Relaxed structures from a DFT study of CH3CNCH3 adsorbed on Al-terminated Ni2Al3(10-11)

They can include metastable forms and reference structures, such as a clean host or a free molecule. Learned potentials proposed many of the starting structures, and made any amorphous part.

A slab (Al60C3H6NNi30), relaxed in rev-vdW-DF2 with the first 50 atoms held:
100
Lattice="11.7163 0 0 -5.5533 10.3166 0 0 0 25" pbc="T T F"
Al 5.361 1.13 6
Al 1.908 3.193 6
Al -1.546 5.256 6
Al 6.716 7.32 6
Al 3.262 9.383 6
Al 2.685 0.572 6.107
Al 8.154 1.882 6.054
Al -0.769 2.635 6.107
Al 4.7 3.946 6.054
Al 7.493 4.698 6.107
Al 1.246 6.009 6.054
Al 4.039 6.762 6.107
Al -2.208 8.072 6.054
Al 0.585 8.825 6.107
Al 6.055 10.136 6.054
Ni 9.837 0.777 7.418
Ni 6.383 2.841 7.418
Ni 2.929 4.904 7.418
Ni -0.524 6.967 7.418
Ni -3.978 9.031 7.418
Ni 7.162 0.221 7.528
Ni 3.708 2.284 7.528
Ni 0.254 4.348 7.528
Ni -3.2 6.411 7.528
Ni 5.063 8.474 7.528
Al 2.598 0.427 8.839
Al -0.856 2.49 8.839
Al 7.407 4.553 8.839
Al 3.953 6.617 8.839
Al 0.499 8.68 8.839
Al 5.391 1.179 8.892
Al 8.184 1.932 8.946
Al 1.937 3.243 8.892
Al 4.73 3.995 8.946
Al -1.517 5.306 8.892
Al 1.276 6.059 8.946
Al 6.746 7.369 8.892
Al -2.178 8.122 8.946
Al 3.292 9.433 8.892
Al 6.085 10.185 8.946
Ni 7.074 0.074 10.257
Ni 3.62 2.138 10.257
Ni 0.166 4.201 10.257
Ni -3.287 6.264 10.257
Ni 4.975 8.328 10.257
Ni 0.945 1.582 10.366
Ni 9.207 3.645 10.366
Ni 5.753 5.708 10.366
Ni 2.299 7.771 10.366
Ni -1.155 9.835 10.366
Al 8.105 1.799 11.627
Al 4.646 3.85 11.625
Al 2.604 0.43 11.713
Al -0.838 2.526 11.698
Al 7.421 4.569 11.695
Al 1.206 5.928 11.652
Al 3.979 6.661 11.74
Al -2.273 7.99 11.653
Al 0.516 8.697 11.721
Al 5.987 10.041 11.692
Al 5.413 1.209 11.762
Al 1.959 3.275 11.766
Al -1.489 5.356 11.759
Al 6.76 7.412 11.779
Al 3.314 9.482 11.772
Ni 5.634 5.498 13.146
Ni 9.898 0.902 13.197
Ni 0.849 1.423 13.178
Ni 6.448 2.889 13.242
Ni 9.093 3.49 13.162
Ni -1.256 9.642 13.191
Ni 2.964 4.949 13.26
Ni -0.49 7.056 13.276
Ni 2.229 7.579 13.257
Ni -3.981 9.115 13.31
Al 8.047 1.627 14.409
Al 4.55 3.631 14.393
Al 1.064 5.729 14.428
Al -2.383 7.847 14.45
Al 2.744 0.634 14.465
Al 5.396 1.078 14.463
Al -0.76 2.704 14.461
Al 1.885 3.164 14.483
Al 7.492 4.732 14.451
Al -1.599 5.256 14.458
Al 4.021 6.646 14.536
Al 6.692 7.273 14.479
Al 0.636 8.861 14.494
Al 3.3 9.394 14.466
Al 5.976 10.091 14.609
N 5.204 7.525 15.809
C 4.807 8.986 15.827
H 5.82 5.859 16.95
H 9.629 0.256 17.095
C 5.549 6.915 17.112
C 4.364 9.512 17.19
H 6.415 7.421 17.572
H 3.483 8.979 17.595
H 4.705 6.951 17.817
H 5.159 9.467 17.954

A slab (Al60C3H6NNi30), relaxed in rev-vdW-DF2 with the first 50 atoms held:
100
Lattice="11.7163 0 0 -5.5533 10.3166 0 0 0 25" pbc="T T F"
Al 5.361 1.13 6
Al 1.908 3.193 6
Al -1.546 5.256 6
Al 6.716 7.32 6
Al 3.262 9.383 6
Al 2.685 0.572 6.107
Al 8.154 1.882 6.054
Al -0.769 2.635 6.107
Al 4.7 3.946 6.054
Al 7.493 4.698 6.107
Al 1.246 6.009 6.054
Al 4.039 6.762 6.107
Al -2.208 8.072 6.054
Al 0.585 8.825 6.107
Al 6.055 10.136 6.054
Ni 9.837 0.777 7.418
Ni 6.383 2.841 7.418
Ni 2.929 4.904 7.418
Ni -0.524 6.967 7.418
Ni -3.978 9.031 7.418
Ni 7.162 0.221 7.528
Ni 3.708 2.284 7.528
Ni 0.254 4.348 7.528
Ni -3.2 6.411 7.528
Ni 5.063 8.474 7.528
Al 2.598 0.427 8.839
Al -0.856 2.49 8.839
Al 7.407 4.553 8.839
Al 3.953 6.617 8.839
Al 0.499 8.68 8.839
Al 5.391 1.179 8.892
Al 8.184 1.932 8.946
Al 1.937 3.243 8.892
Al 4.73 3.995 8.946
Al -1.517 5.306 8.892
Al 1.276 6.059 8.946
Al 6.746 7.369 8.892
Al -2.178 8.122 8.946
Al 3.292 9.433 8.892
Al 6.085 10.185 8.946
Ni 7.074 0.074 10.257
Ni 3.62 2.138 10.257
Ni 0.166 4.201 10.257
Ni -3.287 6.264 10.257
Ni 4.975 8.328 10.257
Ni 0.945 1.582 10.366
Ni 9.207 3.645 10.366
Ni 5.753 5.708 10.366
Ni 2.299 7.771 10.366
Ni -1.155 9.835 10.366
Al 4.663 3.863 11.643
Al 1.209 5.926 11.636
Al 5.999 10.067 11.64
Al 2.604 0.445 11.704
Al 5.405 1.232 11.739
Al 8.096 1.78 11.676
Al -0.846 2.506 11.711
Al 7.425 4.601 11.745
Al -1.474 5.344 11.744
Al 3.969 6.628 11.715
Al -2.261 7.984 11.651
Al 0.523 8.714 11.728
Al 1.966 3.282 11.774
Al 6.759 7.426 11.764
Al 3.326 9.469 11.768
Ni 9.083 3.479 13.15
Ni 0.832 1.39 13.219
Ni 6.46 2.895 13.212
Ni 5.65 5.515 13.248
Ni -0.481 7.043 13.246
Ni 2.185 7.584 13.207
Ni -1.258 9.649 13.188
Ni 9.862 0.88 13.303
Ni 2.995 4.986 13.285
Ni -3.929 9.125 13.267
Al 2.771 0.666 14.442
Al 5.457 1.066 14.411
Al -0.732 2.742 14.441
Al 4.558 3.61 14.397
Al -1.619 5.261 14.422
Al 1.056 5.704 14.397
Al 5.836 9.8 14.389
Al 1.906 3.171 14.482
Al 4.109 6.901 14.45
Al 6.771 7.266 14.455
Al -2.348 7.837 14.453
Al 0.575 8.816 14.517
Al 3.143 9.442 14.456
Al 8.082 1.793 14.648
Al 7.453 4.64 14.641
N 8.027 2.552 16.464
C 7.669 3.817 16.493
H 8.582 0.764 17.415
C 8.343 1.802 17.683
H 7.226 5.574 17.66
C 7.54 4.532 17.804
H 9.21 2.245 18.201
H 7.489 1.797 18.379
H 8.5 4.533 18.352
H 6.806 4.029 18.459
